With r2SCAN+rVV10, we obtain for H2 adsorbed on amorphous TiO2 substrate (OH density 4.1/nm²) after the tetrakis(dimethylamino)molybdenum precursor chemisorbs on O-H* and loses one ligand as dimethylamine to leave O-Mo(NMe2)3* (simulation cell cross-section 1.46 nm²) (remark: one patch of a glass that a learned potential made; the precursor's own reaction is doubtful) a nearest-neighbor distance from the molecule's H to surface N of 2.78 Å and an adsorbate net charge from Bader analysis of 0.00 e. With r2SCAN+rVV10, we obtain for H2 adsorbed on Cu2O(100) with 5.6 bridging OH per nm² (a model of copper's native oxide), carrying the product of O-H* + Mo(NMe2)4 → O-Mo(NMe2)3* + HNMe2 (simulation cell cross-section 1.43 nm²) a nearest-neighbor distance from the molecule's H to surface N of 2.68 Å and an adsorbate net charge from Bader analysis of 0.00 e.